DFT results

Crystal	Symmetry	Case	Theory	Remark	Result
Al$_3$Ru$_2$	I4/mmm	tungsten diffusion via vacancies, Ru-site species + V_Ru pair, chemical-potential range cut off by elemental precipitation or spontaneous vacancies, stability against other compounds not imposed	RPBE on r²SCAN geometries	the same calculation in r2SCAN missed its lab check; an upper bound; diffusion in real samples may be far faster	E$_a$ for diffusion, equilibrium c$_v$, Ru-rich 5.14 eV; E$_a$ for diffusion, equilibrium c$_v$, Al-rich 3.46 eV
TaN	P-62m	Zn migration by the vacancy mechanism, on Ta's site, paired with a vacancy of Ta, rich limits set by the pure elements or spontaneous vacancies, ignoring other compounds	optB86b-vdW on r²SCAN geometries	the same calculation in r2SCAN missed its lab check; may not be converged with the cell's size; diffusion in real samples may be far faster	E$_a$ for diffusion, equilibrium c$_v$, Ta-rich 6.92 eV; E$_a$ for diffusion, equilibrium c$_v$, N-rich 4.24 eV
AlSc	Pm$\bar{3}$m	lanthanum diffusion via vacancies, Sc-site species + V_Sc pair, chemical-potential range cut off by elemental precipitation or spontaneous vacancies, stability against other compounds not imposed	PBEsol on r²SCAN geometries	the same calculation in r2SCAN missed its lab check; the whole cell distorts, so it may depend on the cell's size; may not be converged with the cell's size; an upper bound; diffusion in real samples may be far faster	E$_a$ for diffusion, equilibrium c$_v$, Sc-rich 2.92 eV; E$_a$ for diffusion, equilibrium c$_v$, Al-rich 1.98 eV
Hf	P6$_3$/mmc	palladium diffusion via vacancies, substitutional on the Hf site, paired with V_Hf	optB86b-vdW on r²SCAN geometries	the same calculation in r2SCAN missed its lab check on differences between solutes	diffusion activation energy at the equilibrium vacancy concentration 2.99 eV; extrinsic diffusion activation energy (fixed vacancy concentration) 0.67 eV
Mo	Im$\bar{3}$m	yttrium diffusion via vacancies, substitutional on the Mo site, paired with V_Mo	RPBE on r²SCAN geometries	the same calculation in r2SCAN missed its lab check on differences between solutes	diffusion activation energy at the equilibrium vacancy concentration 3.74 eV; extrinsic diffusion activation energy (fixed vacancy concentration) 0.95 eV
OsAl	Pm-3m	Fe migration by the vacancy mechanism, on Os's site, paired with a vacancy of Os, rich limits set by the pure elements or spontaneous vacancies, ignoring other compounds	RPBE on r²SCAN geometries	the same calculation in r2SCAN missed its lab check; an upper bound; diffusion in real samples may be far faster	E$_a$ for diffusion, equilibrium c$_v$, Os-rich 3.83 eV; E$_a$ for diffusion, equilibrium c$_v$, Al-rich 3.11 eV
MoN	Pnma	In migration by the vacancy mechanism, on Mo's site, paired with a vacancy of Mo, axes b < c < a, rich limits set by the pure elements or spontaneous vacancies, ignoring other compounds	PBEsol on r²SCAN geometries	the same calculation in r2SCAN missed its lab check; the perfect host can distort, which makes this less sure; a structure wasn't relaxed in its final electronic state; diffusion in real samples may be far faster	E$_a$ for diffusion, equilibrium c$_v$, Mo-rich 3.75 eV; E$_a$ for diffusion, equilibrium c$_v$, N-rich 2.68 eV
MoP	P$\bar{6}$m2	platinum diffusion via vacancies, P-site species + V_P pair, chemical-potential range cut off by elemental precipitation or spontaneous vacancies, stability against other compounds not imposed	optB86b-vdW on r²SCAN geometries	the same calculation in r2SCAN missed its lab check; diffusion in real samples may be far faster	E$_a$ for diffusion, equilibrium c$_v$, Mo-rich 3.32 eV; E$_a$ for diffusion, equilibrium c$_v$, P-rich 4.69 eV
TiB$_2$	P6/mmm	gold diffusion via vacancies, Ti-site species + V_Ti pair, chemical-potential range cut off by elemental precipitation or spontaneous vacancies, stability against other compounds not imposed	RPBE on r²SCAN geometries	the same calculation in r2SCAN missed its lab check; may not be converged with the cell's size; an upper bound; diffusion in real samples may be far faster	E$_a$ for diffusion, equilibrium c$_v$, Ti-rich 9.43 eV; E$_a$ for diffusion, equilibrium c$_v$, B-rich 6.32 eV
ZrB2	P6/mmm	Ta migration by the vacancy mechanism, on Zr's site, paired with a vacancy of Zr, rich limits set by the pure elements or spontaneous vacancies, ignoring other compounds	PBEsol on r²SCAN geometries	the same calculation in r2SCAN missed its lab check; may not be converged with the cell's size; diffusion in real samples may be far faster	E$_a$ for diffusion, equilibrium c$_v$, Zr-rich 12.46 eV; E$_a$ for diffusion, equilibrium c$_v$, B-rich 9.22 eV
TiRu	Pm$\bar{3}$m	hafnium diffusion via vacancies, Hf_Ru + V_Ru start, lowest-energy pair with Hf on the Ti site, rich limits from the elemental phases or spontaneous vacancy formation, competing phases ignored	r2SCAN	this method missed its lab check; a structure wasn't relaxed in its final electronic state; may not be converged with the cell's size; an upper bound; diffusion in real samples may be far faster	E$_a$ for diffusion, equilibrium c$_v$, Ru-rich 6.40 eV; E$_a$ for diffusion, equilibrium c$_v$, Ti-rich 4.70 eV
Al$_3$Ni$_2$	P$\bar{3}$m1	potassium diffusion via vacancies, Al-site species + V_Al pair, chemical-potential range cut off by elemental precipitation or spontaneous vacancies, stability against other compounds not imposed	optB86b-vdW on r²SCAN geometries	the same calculation in r2SCAN missed its lab check; an upper bound; diffusion in real samples may be far faster	E$_a$ for diffusion, equilibrium c$_v$, Ni-rich 1.87 eV; E$_a$ for diffusion, equilibrium c$_v$, Al-rich 2.90 eV
Ru	P6$_3$/mmc	potassium diffusion via vacancies, substitutional on the Ru site, paired with V_Ru	r2SCAN	this method missed its lab check on differences between solutes	diffusion activation energy at the equilibrium vacancy concentration 3.90 eV; extrinsic diffusion activation energy (fixed vacancy concentration) 1.08 eV
Al$_3$Nb	I4/mmm	tungsten diffusion via vacancies, W_Al + V_Al start, lowest-energy pair with W on the Nb site, rich limits from the elemental phases or spontaneous vacancy formation, competing phases ignored	r2SCAN	this method missed its lab check; an upper bound; diffusion in real samples may be far faster	E$_a$ for diffusion, equilibrium c$_v$, Nb-rich 2.48 eV; E$_a$ for diffusion, equilibrium c$_v$, Al-rich 3.12 eV
NiSi$_2$	Fm$\bar{3}$m	scandium diffusion via vacancies, Sc_Ni + V_Ni start, lowest-energy pair with Sc on the Si site, rich limits from the elemental phases or spontaneous vacancy formation, competing phases ignored	PBEsol on r²SCAN geometries	the same calculation in r2SCAN missed its lab check; an upper bound; diffusion in real samples may be far faster	E$_a$ for diffusion, equilibrium c$_v$, Ni-rich 3.76 eV; E$_a$ for diffusion, equilibrium c$_v$, Si-rich 2.41 eV
Ta2AlC	P63/mmc	Fe migration by the vacancy mechanism, on Al's site, paired with a vacancy of Al	PBEsol on r²SCAN geometries	the same calculation in r2SCAN missed its lab check; diffusion in real samples may be far faster	diffusion activation energy at the equilibrium vacancy concentration, bulk Al reference 3.92 eV
MoC	P$\bar{6}$m2	germanium diffusion via vacancies, Mo-site species + V_Mo pair, chemical-potential range cut off by elemental precipitation or spontaneous vacancies, stability against other compounds not imposed	PBEsol on r²SCAN geometries	the same calculation in r2SCAN missed its lab check; diffusion in real samples may be far faster	E$_a$ for diffusion, equilibrium c$_v$, Mo-rich 8.66 eV; E$_a$ for diffusion, equilibrium c$_v$, C-rich 8.21 eV
Ti3SiC2	P63/mmc	Cr migration by the vacancy mechanism, on Si's site, paired with a vacancy of Si	optB86b-vdW on r²SCAN geometries	the same calculation in r2SCAN missed its lab check; diffusion in real samples may be far faster	diffusion activation energy at the equilibrium vacancy concentration, bulk Si reference 3.09 eV
Nb$_2$N	P$\bar{3}$1m	palladium diffusion via vacancies, Nb-site species + V_Nb pair, chemical-potential range cut off by elemental precipitation or spontaneous vacancies, stability against other compounds not imposed	RPBE on r²SCAN geometries	the same calculation in r2SCAN missed its lab check; diffusion in real samples may be far faster	E$_a$ for diffusion, equilibrium c$_v$, Nb-rich 5.39 eV; E$_a$ for diffusion, equilibrium c$_v$, N-rich 4.17 eV
IrO$_2$	P4$_2$/mnm	beryllium diffusion via vacancies, Ir-site species + V_Ir pair, chemical-potential range cut off by elemental precipitation or spontaneous vacancies, stability against other compounds not imposed	r2SCAN	this method missed its lab check; a structure wasn't relaxed in its final electronic state; a lower path may be missing; diffusion in real samples may be far faster	E$_a$ for diffusion, equilibrium c$_v$, Ir-rich 7.61 eV; E$_a$ for diffusion, equilibrium c$_v$, O-rich 4.76 eV
W	Pm-3n	Sn migration by the vacancy mechanism, on W's site, paired with a vacancy of W	RPBE on r²SCAN geometries	the same calculation in r2SCAN missed its lab check on differences between solutes	diffusion activation energy at the equilibrium vacancy concentration 5.85 eV; extrinsic diffusion activation energy (fixed vacancy concentration) 2.38 eV
TiSi2	Cmcm	Sn migration by the vacancy mechanism, on Si's site, paired with a vacancy of Si, axes a < c < b, rich limits set by the pure elements or spontaneous vacancies, ignoring other compounds	RPBE on r²SCAN geometries	the same calculation in r2SCAN missed its lab check; diffusion in real samples may be far faster	E$_a$ for diffusion, equilibrium c$_v$, Ti-rich 0.48 eV; E$_a$ for diffusion, equilibrium c$_v$, Si-rich 1.17 eV
ZrC	Fm$\bar{3}$m	manganese diffusion via vacancies, Zr-site species + V_Zr pair, chemical-potential range cut off by elemental precipitation or spontaneous vacancies, stability against other compounds not imposed	RPBE on r²SCAN geometries	the same calculation in r2SCAN missed its lab check; a lower path may be missing; diffusion in real samples may be far faster	E$_a$ for diffusion, equilibrium c$_v$, Zr-rich 9.83 eV; E$_a$ for diffusion, equilibrium c$_v$, C-rich 8.96 eV
NbSi$_2$	P6$_2$22	vanadium diffusion via vacancies, Nb-site species + V_Nb pair, chemical-potential range cut off by elemental precipitation or spontaneous vacancies, stability against other compounds not imposed	RPBE on r²SCAN geometries	the same calculation in r2SCAN missed its lab check; an upper bound; diffusion in real samples may be far faster	E$_a$ for diffusion, equilibrium c$_v$, Nb-rich 8.20 eV; E$_a$ for diffusion, equilibrium c$_v$, Si-rich 6.62 eV